- Pb2TiSnO6 in P4mm, Ba substituting for Pb (site 1 of 2), 1 in 8: PBE unit cell dimension a 3.889 Å, unit cell dimension c 9.777 Å, mean distance between the dopant and its 4 nearest neighbours 2.792 Å, volume change per atom 0.487 %
- ScGe2SbSe5 in P3m1: rVV10 unit cell dimension a 4.021 Å, unit cell dimension c 16.15 Å, crystallographic density Dx 5.188 g/cc, nearest-neighbor distance averaged over all atoms 2.774 Å, average bond length from Ge to its 6 closest atoms 2.870 Å
- SiGe in C2/m: PBEsol unit cell dimension a 6.782 Å, b lattice parameter 3.923 Å, unit cell dimension c 12.98 Å, crystallographic density Dx 3.935 g/cc, nearest-neighbor distance averaged over all atoms 2.384 Å, average bond length from Ge to its 4 closest atoms 2.406 Å
- B20 CoSi, Zn replacing Si (ZnSi), sublattice concentration 1/16: PBE unit cell dimension a 4.444 Å, mean distance between the dopant and its 13 nearest neighbours 2.581 Å, volume change per atom 0.944 %
- TiVO4 in I-4m2, #119: PBE unit cell dimension a 3.767 Å, unit cell dimension c 9.564 Å, crystallographic density Dx 3.984 g/cc, nearest-neighbor distance averaged over all atoms 1.927 Å, average bond length from V to its 6 closest atoms 1.930 Å
- Mg6GaSb in Pmm2, #25, Sn replacing Sb (SnSb), sublattice concentration 1/4: r2SCAN unit cell dimension a 5.045 Å, b lattice parameter 6.185 Å, unit cell dimension c 5.520 Å, mean distance between the dopant and its 12 nearest neighbours 3.133 Å, volume change per atom -0.230 %
- Cs2LiIrC6N6 in Fm-3m, #225, K replacing Cs (KCs), sublattice concentration 1/4: PBEsol unit cell dimension a 10.67 Å, mean distance between the dopant and its 24 nearest neighbours 3.814 Å, volume change per atom -0.303 %
- ZrRuO4 in Cmmm, #65, Nb replacing Ru (NbRu), sublattice concentration 1/4: PBE unit cell dimension a 6.721 Å, b lattice parameter 6.793 Å, unit cell dimension c 3.199 Å, mean distance between the dopant and its 6 nearest neighbours 2.004 Å, volume change per atom 1.395 %